DFT results

r²SCAN predicts that an O atom (bonded to 2 Ga and 1 Zn; 3.40 Å from the defect) at interstitial H (charge +1; as a hydroxyl; nearest metals Zn at 2.4 Å, In at 2.5 Å, Zn at 2.6 Å, Ga at 2.8 Å and Zn at 3.5 Å) in a-In–Ga–Zn–O with cation ratio In:Ga:Zn = 1:3:2 (remark: not checked against measurements; a learned potential made the glass; without the cell's charged background, about 0.2 eV higher per unit of positive charge; with the core hole its sign may differ) has an O 1s binding energy shift without final-state effects, relative to the O average in the defect-free film of 0.32 eV and a ΔE<sub>B</sub>(O 1s, initial state) with respect to the same site in the defect-free cell of 0.07 eV.

r²SCAN predicts that an O atom (bonded to 3 Ga; 3.39 Å from the defect) at interstitial H (charge +1; as a hydroxyl; nearest metals Ga at 2.5 Å, Ga at 2.5 Å, Ga at 2.7 Å, Ga at 2.9 Å and Ga at 3.1 Å) in amorphous Ga2O3 (remark: not checked against measurements; a learned potential made the glass; without the cell's charged background, about 0.2 eV higher per unit of positive charge; with the core hole its sign may differ) has an O 1s binding energy shift without final-state effects, relative to the O average in the defect-free film of -0.11 eV and a ΔE<sub>B</sub>(O 1s, initial state) with respect to the same site in the defect-free cell of 0.17 eV.

r²SCAN gives an O atom (bonded to 4 In; 2.71 Å from the defect) at two interstitial H from a split H2 (charge 0; as one H on metal and a hydroxyl; the metals nearest to either H are In at 1.8 Å, In at 2.6 Å, In at 2.6 Å, In at 2.6 Å and In at 2.7 Å) in a-In–Ga–Zn–O with cation ratio In:Ga:Zn = 4:1:1 (remark: not checked against measurements; a learned potential made the glass; with the core hole its sign may differ) an O 1s binding energy shift without final-state effects, relative to the O average in the defect-free film of 0.03 eV and a ΔE<sub>B</sub>(O 1s, initial state) with respect to the same site in the defect-free cell of -0.36 eV.

r²SCAN gives an O atom (bonded to 2 Ga and 1 Zn; 2.80 Å from the defect) (the lower in shift of 2 such) at interstitial H (charge -1; as H on metal; nearest metals Zn at 1.6 Å, Ga at 1.8 Å, Ga at 2.7 Å, Ga at 2.8 Å and Ga at 2.8 Å) in amorphous ternary oxide containing gallium and zinc in a mole ratio of 5 to 1 (remark: not checked against measurements; a learned potential made the glass; usually not the lowest form at this charge; without the cell's charged background, about 0.2 eV higher per unit of positive charge; with the core hole its sign may differ) an O 1s binding energy shift without final-state effects, relative to the O average in the defect-free film of -0.04 eV and a ΔE<sub>B</sub>(O 1s, initial state) with respect to the same site in the defect-free cell of -0.04 eV.

r²SCAN predicts that an O atom (bonded to 2 Ga and 2 Zn; 2.98 Å from the defect) at interstitial H (charge -1; as H on metal; nearest metals Zn at 1.6 Å, Zn at 1.7 Å, Ga at 3.2 Å, Ga at 3.2 Å and Ga at 3.5 Å) in amorphous ternary oxide containing gallium and zinc in a mole ratio of 1 to 1 (remark: not checked against measurements; a learned potential made the glass; usually not the lowest form at this charge; includes a lasting rearrangement of the glass; without the cell's charged background, about 0.2 eV higher per unit of positive charge; with the core hole its sign may differ) has an O 1s binding energy shift without final-state effects, relative to the O average in the defect-free film of 0.17 eV and a ΔE<sub>B</sub>(O 1s, initial state) with respect to the same site in the defect-free cell of 0.01 eV.

r²SCAN predicts that an O atom (bonded to 3 Ga; 2.78 Å from the defect) at an O vacancy holding one H (charge -1; as H on metal; the missing O was bonded to 1 In and 2 Ga; nearest metals Ga at 1.7 Å, In at 1.8 Å, Ga at 2.2 Å, Ga at 3.2 Å and Ga at 3.3 Å) in amorphous ternary oxide containing indium and gallium in a mole ratio of 1 to 5 (remark: not checked against measurements; a learned potential made the glass; metals trap two of the electrons, and in HSE06 such forms are almost never as stable as charge +1; without the cell's charged background, about 0.2 eV higher per unit of positive charge; with the core hole its sign may differ) has an O 1s binding energy shift without final-state effects, relative to the O average in the defect-free film of -0.05 eV and a ΔE<sub>B</sub>(O 1s, initial state) with respect to the same site in the defect-free cell of 0.09 eV.

r²SCAN predicts that an O atom (bonded to 2 In and 2 Zn; 2.60 Å from the defect) at interstitial H (charge -1; as a hydroxyl; nearest metals Zn at 2.5 Å, Zn at 2.7 Å, In at 2.7 Å, In at 3.0 Å and In at 3.0 Å) in amorphous In-Zn oxide (In:Zn = 2:1) (remark: not checked against measurements; a learned potential made the glass; the structure isn't a minimum in HSE06; it may ionize in a larger cell; metals trap two of the electrons, and in HSE06 such forms are almost never as stable as charge +1; includes a lasting rearrangement of the glass; without the cell's charged background, about 0.2 eV higher per unit of positive charge; with the core hole its sign may differ) has an O 1s binding energy shift without final-state effects, relative to the O average in the defect-free film of -0.02 eV and a ΔE<sub>B</sub>(O 1s, initial state) with respect to the same site in the defect-free cell of 0.17 eV.

r²SCAN gives an O atom (bonded to 3 In; 3.61 Å from the defect) at an O vacancy with one H 2.6 Å away (charge -1; as H on metal; the missing O was bonded to 3 In; the metals nearest to the vacant site are In at 1.6 Å, In at 2.2 Å, In at 2.5 Å, In at 2.8 Å and Ga at 3.0 Å) in amorphous In-Ga oxide (In:Ga = 3:1) (remark: not checked against measurements; a learned potential made the glass; it may ionize in a larger cell; metals trap two of the electrons, and in HSE06 such forms are almost never as stable as charge +1; without the cell's charged background, about 0.2 eV higher per unit of positive charge; with the core hole its sign may differ) an O 1s binding energy shift without final-state effects, relative to the O average in the defect-free film of -0.67 eV and a ΔE<sub>B</sub>(O 1s, initial state) with respect to the same site in the defect-free cell of -0.04 eV.

r²SCAN predicts that an O atom (bonded to 4 Zn; 3.35 Å from the defect) at interstitial H (charge +1; as a hydroxyl; nearest metals Zn at 2.4 Å, Zn at 2.4 Å, Zn at 2.5 Å, Zn at 2.7 Å and In at 2.7 Å) in amorphous In-Ga-Zn oxide (In:Ga:Zn = 1:1:4) (remark: not checked against measurements; a learned potential made the glass; without the cell's charged background, about 0.2 eV higher per unit of positive charge; with the core hole its sign may differ) has an O 1s binding energy shift without final-state effects, relative to the O average in the defect-free film of -0.13 eV and a ΔE<sub>B</sub>(O 1s, initial state) with respect to the same site in the defect-free cell of -0.33 eV.

r²SCAN predicts that an O atom (bonded to 2 Ga and 1 Zn; 3.21 Å from the defect) at an O vacancy holding one H (charge -1; as H on metal; the missing O was bonded to 1 In, 1 Ga and 1 Zn; nearest metals Ga at 1.5 Å, Zn at 1.9 Å, In at 2.0 Å, Zn at 3.4 Å and Zn at 3.7 Å) in a-In–Ga–Zn–O with cation ratio In:Ga:Zn = 2:1:2 (remark: not checked against measurements; a learned potential made the glass; it may ionize in a larger cell; metals trap two of the electrons, and in HSE06 such forms are almost never as stable as charge +1; without the cell's charged background, about 0.2 eV higher per unit of positive charge; with the core hole its sign may differ) has an O 1s binding energy shift without final-state effects, relative to the O average in the defect-free film of -0.08 eV and a ΔE<sub>B</sub>(O 1s, initial state) with respect to the same site in the defect-free cell of 0.23 eV.

r²SCAN predicts that an O atom (bonded to 2 In and 2 Zn; 3.92 Å from the defect) at an O vacancy (charge 0; the missing O was bonded to 5 Zn; nearest metals Zn at 1.7 Å, Zn at 1.8 Å, Zn at 2.0 Å, Zn at 2.1 Å and Zn at 2.5 Å) in amorphous In-Zn oxide (In:Zn = 1:2) (remark: not checked against measurements; a learned potential made the glass; it may ionize in a larger cell; with the core hole its sign may differ) has an O 1s binding energy shift without final-state effects, relative to the O average in the defect-free film of 0.04 eV and a ΔE<sub>B</sub>(O 1s, initial state) with respect to the same site in the defect-free cell of -0.20 eV.

r²SCAN gives an O atom (bonded to 3 Ga; 3.05 Å from the defect) at interstitial H (charge +1; as a hydroxyl; nearest metals Ga at 2.4 Å, Ga at 2.6 Å, Zn at 2.6 Å, Ga at 2.6 Å and Zn at 3.2 Å) in amorphous ternary oxide containing gallium and zinc in a mole ratio of 2 to 1 (remark: not checked against measurements; a learned potential made the glass; without the cell's charged background, about 0.2 eV higher per unit of positive charge; with the core hole its sign may differ) an O 1s binding energy shift without final-state effects, relative to the O average in the defect-free film of 0.69 eV and a ΔE<sub>B</sub>(O 1s, initial state) with respect to the same site in the defect-free cell of 0.27 eV.

r²SCAN predicts that an O atom (bonded to 4 Zn; 3.27 Å from the defect) at interstitial H (charge -1; as a hydroxyl; nearest metals Zn at 2.4 Å, Zn at 2.5 Å, Zn at 2.7 Å, Zn at 2.8 Å and In at 2.8 Å) in amorphous ternary oxide containing indium and zinc in a mole ratio of 1 to 5 (remark: not checked against measurements; a learned potential made the glass; it may ionize in a larger cell; metals trap two of the electrons, and in HSE06 such forms are almost never as stable as charge +1; includes a lasting rearrangement of the glass; without the cell's charged background, about 0.2 eV higher per unit of positive charge; with the core hole its sign may differ) has an O 1s binding energy shift without final-state effects, relative to the O average in the defect-free film of 0.69 eV and a ΔE<sub>B</sub>(O 1s, initial state) with respect to the same site in the defect-free cell of 0.15 eV.

r²SCAN gives an O atom (bonded to 2 Ga and 1 Zn; to 3 Ga without the defect; 2.34 Å from the defect) at an O vacancy (charge +2; the missing O was bonded to 2 In, 1 Ga and 1 Zn; nearest metals In at 2.0 Å, Zn at 2.0 Å, In at 2.4 Å, Ga at 2.6 Å and Ga at 3.6 Å) in a-In–Ga–Zn–O with cation ratio In:Ga:Zn = 2:3:1 (remark: not checked against measurements; a learned potential made the glass; without the cell's charged background, about 0.2 eV higher per unit of positive charge; with the core hole its sign may differ) an O 1s binding energy shift without final-state effects, relative to the O average in the defect-free film of 0.43 eV and a ΔE<sub>B</sub>(O 1s, initial state) with respect to the same site in the defect-free cell of 0.23 eV.

r²SCAN gives an O atom (of a hydroxyl; neighbours In at 2.25 Å (which has 5 O), In at 2.27 Å (5 O), In at 2.51 Å (7 O); H at 0.979 Å; 0.98 Å from the defect) at interstitial H (charge +1; as a hydroxyl; nearest metals Zn at 2.5 Å, In at 2.5 Å, In at 2.8 Å, In at 2.9 Å and Ga at 2.9 Å) in amorphous In-Ga-Zn oxide (In:Ga:Zn = 3:1:2) (remark: not checked against measurements; a learned potential made the glass; without the cell's charged background, about 0.2 eV higher per unit of positive charge; with the core hole its sign may differ) an O 1s binding energy shift without final-state effects, relative to the O average in the defect-free film of 0.95 eV and a ΔE<sub>B</sub>(O 1s, initial state) with respect to the same site in the defect-free cell of 1.15 eV.

r²SCAN gives an O atom (bonded to 2 Ga and 1 Zn; 3.06 Å from the defect) at an O vacancy (charge +2; the missing O was bonded to 1 In, 1 Ga and 1 Zn; nearest metals Zn at 2.2 Å, In at 2.4 Å, Ga at 2.7 Å, Ga at 3.2 Å and Ga at 3.8 Å) in a-In–Ga–Zn–O with cation ratio In:Ga:Zn = 1:4:1 (remark: not checked against measurements; a learned potential made the glass; without the cell's charged background, about 0.2 eV higher per unit of positive charge; with the core hole its sign may differ) an O 1s binding energy shift without final-state effects, relative to the O average in the defect-free film of -0.06 eV and a ΔE<sub>B</sub>(O 1s, initial state) with respect to the same site in the defect-free cell of 0.24 eV.

r²SCAN predicts that an O atom (bonded to 4 In; 2.58 Å from the defect) at an O vacancy (charge 0; the missing O was bonded to 2 In and 1 Ga; nearest metals In at 1.7 Å, Ga at 1.9 Å, In at 2.4 Å, In at 3.4 Å and In at 3.4 Å) in amorphous In-Ga oxide (In:Ga = 2:1) (remark: not checked against measurements; a learned potential made the glass; it may ionize in a larger cell; with the core hole its sign may differ) has an O 1s binding energy shift without final-state effects, relative to the O average in the defect-free film of 0.23 eV and a ΔE<sub>B</sub>(O 1s, initial state) with respect to the same site in the defect-free cell of 0.28 eV.

r²SCAN gives an O atom (bonded to 4 Ga; 3.18 Å from the defect) at an O vacancy (charge +2; the missing O was bonded to 1 In and 2 Ga; nearest metals In at 2.4 Å, Ga at 2.9 Å, In at 3.3 Å, Ga at 3.4 Å and Ga at 3.5 Å) in amorphous ternary oxide containing indium and gallium in a mole ratio of 1 to 1 (remark: not checked against measurements; a learned potential made the glass; includes a lasting rearrangement of the glass; without the cell's charged background, about 0.2 eV higher per unit of positive charge; with the core hole its sign may differ) an O 1s binding energy shift without final-state effects, relative to the O average in the defect-free film of 0.31 eV and a ΔE<sub>B</sub>(O 1s, initial state) with respect to the same site in the defect-free cell of -0.25 eV.

r²SCAN gives an O atom (bonded to 2 In and 1 Zn; to 3 In and 1 Zn without the defect; 3.37 Å from the defect) at an O vacancy (charge +2; the missing O was bonded to 1 In and 2 Ga; nearest metals Ga at 1.7 Å, Ga at 2.2 Å, In at 2.3 Å, Zn at 3.1 Å and In at 3.3 Å) in a-In–Ga–Zn–O with cation ratio In:Ga:Zn = 2:1:1 (remark: not checked against measurements; a learned potential made the glass; includes a lasting rearrangement of the glass; without the cell's charged background, about 0.2 eV higher per unit of positive charge; with the core hole its sign may differ) an O 1s binding energy shift without final-state effects, relative to the O average in the defect-free film of -0.12 eV and a ΔE<sub>B</sub>(O 1s, initial state) with respect to the same site in the defect-free cell of -0.26 eV.

r²SCAN gives an O atom (bonded to 3 In; 3.09 Å from the defect) at an O vacancy with one H 2.8 Å away (charge -1; as H on metal; the missing O was bonded to 4 In; the metals nearest to the vacant site are In at 1.8 Å, In at 2.1 Å, In at 2.1 Å, In at 2.6 Å and In at 3.7 Å) in amorphous In2O3 (remark: not checked against measurements; a learned potential made the glass; it may ionize in a larger cell; metals trap two of the electrons, and in HSE06 such forms are almost never as stable as charge +1; without the cell's charged background, about 0.2 eV higher per unit of positive charge; with the core hole its sign may differ) an O 1s binding energy shift without final-state effects, relative to the O average in the defect-free film of -0.23 eV and a ΔE<sub>B</sub>(O 1s, initial state) with respect to the same site in the defect-free cell of 0.01 eV.

r²SCAN predicts that an O atom (bonded to 1 Ga and 2 Zn; 2.81 Å from the defect) at interstitial H (charge -1; as H on metal; nearest metals Zn at 1.6 Å, Ga at 1.8 Å, Zn at 2.9 Å, Ga at 3.0 Å and Ga at 3.3 Å) in a-In–Ga–Zn–O with cation ratio In:Ga:Zn = 1:1:2 (remark: not checked against measurements; a learned potential made the glass; usually not the lowest form at this charge; includes a lasting rearrangement of the glass; without the cell's charged background, about 0.2 eV higher per unit of positive charge; with the core hole its sign may differ) has an O 1s binding energy shift without final-state effects, relative to the O average in the defect-free film of -0.24 eV and a ΔE<sub>B</sub>(O 1s, initial state) with respect to the same site in the defect-free cell of -0.31 eV.

r²SCAN gives an O atom (neighbours Ga at 1.85 Å (which has 4 O), Zn at 1.91 Å (4 O), Zn at 2.04 Å (4 O), Zn at 2.09 Å (4 O)) in amorphous ternary oxide containing gallium and zinc in a mole ratio of 1 to 5 (melt-quench model no. 5, without defects) (remark: not checked against measurements; a learned potential made the glass) an O 1s binding energy shift without final-state effects, relative to the O average in the defect-free film of 0.32 eV.

r²SCAN gives an O atom (bonded to 1 In and 2 Ga; 3.84 Å from the defect) at an O vacancy holding one H (charge -1; as H on metal; the missing O was bonded to 1 In and 2 Ga; nearest metals Ga at 1.5 Å, In at 1.6 Å, Ga at 2.3 Å, Ga at 3.3 Å and In at 3.4 Å) in amorphous In-Ga oxide (In:Ga = 1:2) (remark: not checked against measurements; a learned potential made the glass; metals trap two of the electrons, and in HSE06 such forms are almost never as stable as charge +1; without the cell's charged background, about 0.2 eV higher per unit of positive charge; with the core hole its sign may differ) an O 1s binding energy shift without final-state effects, relative to the O average in the defect-free film of 0.54 eV and a ΔE<sub>B</sub>(O 1s, initial state) with respect to the same site in the defect-free cell of -0.02 eV.

r²SCAN gives an O atom (bonded to 2 In and 1 Ga; 3.18 Å from the defect) at interstitial H (charge -1; as a hydroxyl; nearest metals Ga at 2.6 Å, Ga at 2.7 Å, In at 2.7 Å, In at 2.8 Å and In at 3.2 Å) in a-In–Ga–Zn–O with cation ratio In:Ga:Zn = 3:1:1 (remark: not checked against measurements; a learned potential made the glass; metals trap two of the electrons, and in HSE06 such forms are almost never as stable as charge +1; without the cell's charged background, about 0.2 eV higher per unit of positive charge; with the core hole its sign may differ) an O 1s binding energy shift without final-state effects, relative to the O average in the defect-free film of -0.09 eV and a ΔE<sub>B</sub>(O 1s, initial state) with respect to the same site in the defect-free cell of 0.03 eV.